Calculated properties

| crystal | space group | system | method | remark | result | observed |
|---|---|---|---|---|---|---|
| HgZnO2 | R-3m | (11-20) surface, 9.6 Å film | r2SCAN | - | average nearest-neighbor distance 1.982 Å; distance between the top and bottom atomic planes of the slab 8.243 Å; minimum distance between any two atoms 1.939 Å | - |
| ordered SrCuInSe$_{2.5}$S$_{0.5}$ | Cm | - | HSE06 | - | calculated band gap 1.05 eV | - |
| Ca$_3$N | P6$_3$/mcm | neutral N vacancy defect, 24-site supercell, μ_Ca at the Ca-rich limit | LDA | doubtful: it includes the strain energy of another functional's geometry | ΔE$_f$ 0.17 eV | - |
| SrCaSi4 | I-4m2 | Mg substituting for Ca, 1 in 5 | OFR2 | - | density of states within about 0.4 eV of the Fermi energy 0.300 states/eV per atom | - |
| sodium tetrathiotantalate(100) surface | I$\bar{4}$2m | film thickness 15.4 Å | HISS | - | calculated direct gap E$_g$,dir 3.221 eV | - |
| CsAlSe2 | Ama2 | (110) surface, 8.3 Å film | r2SCAN | - | surface energy 0.44 J/m² | - |
| Pt5Se8Te2 | P-3m1 | Br substituting for Se (site 3 of 4), 1 in 24 | HSEsol | - | density of states within about 0.4 eV of the Fermi energy 0.206 states/eV per atom | - |
| Sc$_4$Te$_4$Se(110) surface | C2/m | film thickness 15.1 Å | r2SCAN+SOC | - | density of states within about 0.2 eV of the Fermi energy 0.510 states/eV per atom | - |
| MoCuAl$_4$ | P4/mmm | Fe on the Cu site, 1-in-4 replacement | r2SCAN | - | a-axis lattice constant 3.968 Å; lattice constant c 6.515 Å; mean dopant-site bond length (CN = 8) 2.479 Å; change in cell volume per atom 0.493 % | - |
| ordered Ba$_{0.25}$Sr$_{0.5}$Ca$_{0.25}$Zr$_{0.5}$Ti$_{0.5}$O$_3$ | R3m | - | r2SCAN | - | average electron effective mass 0.99 m_e | - |
| ordered Mg$_{0.5}$Zn$_{0.5}$Pd(110) surface | P4/mmm | film thickness 4.2 Å | LDA | doubtful: it includes the strain energy of another functional's geometry | surface energy 1.71 J/m² | - |
| η-carbide Nb$_3$Cr$_3$C | - | Sc on the Nb site, 1-in-12 replacement | PBEsol | - | density of states within about 0.4 eV of the Fermi energy 0.812 states/eV per atom | - |
| WAl$_5$ | P6$_3$22 | - | TM | - | density of states within about 0.4 eV of the Fermi energy 0.196 states/eV per atom | - |
| ordered Cd$_{0.4}$Zn$_{0.6}$S$_{0.4}$Se$_{0.6}$ | Imm2 | - | HISS | - | calculated direct gap E$_g$,dir 2.402 eV | - |
| Sc$_6$PAs$_5$(010) surface | C2/m | film thickness 5.7 Å | HSE06 | doubtful: it includes the strain energy of another functional's geometry | surface energy 1.55 J/m² | - |
| ordered Hf$_{0.5}$Ti$_{0.5}$NbO$_4$ | Pm | F on the O site (site 4 of 8), 1-in-16 replacement | HISS | - | density of states within about 0.4 eV of the Fermi energy 0.157 states/eV per atom | - |
| BaCaSnAsP | Cmc2$_1$ | - | HSEsol | doubtful: it includes the strain energy of another functional's geometry | mixing energy relative to BaCaSnAs$_2$ and BaCaSnP$_2$ in the Cmc21 structure 10.32 meV per atom | - |
| H$_4$FeO$_2$Br$_2$ | C2/m | - | SCAN+rVV10 | - | maximum spin magnetic moment on a single atom 3.632 μB | - |
| SnGe5Se12 | C2 | - | PET-OMat-S+D3(BJ) (machine-learned potential) | - | B$_0$ 18 GPa | - |
| beta-silicon nitride | - | Au on the Si site, 1-in-18 replacement | HSE06 | - | calculated largest eigenvalue gap in the neighborhood of the Fermi level 3.079 eV; calculated gap between the highest occupied and lowest unoccupied levels 1.236 eV | undoped Si3N4 (amorphous): band gap = 5.0 eV (stoichiometric) |
| Ga$_2$NP | Pmc2$_1$ | - | HISS | - | calculated band gap 1.48 eV | - |
| ordered Sn$_{0.25}$Ge$_{0.75}$Se$_{0.375}$Te$_{0.625}$ | Pm | - | LDA | - | calculated gap between the highest occupied and lowest unoccupied levels 0.000 eV | - |
| LaCoSb2 | P4/nmm | - | r2SCAN+rVV10 | - | net magnetic moment μ 0.33 Bohr magnetons per atom | - |
| TiS2I2 | P-1 | sheet, 2 layers | rVV10 | - | energy of cleavage 0.31 J/m² | - |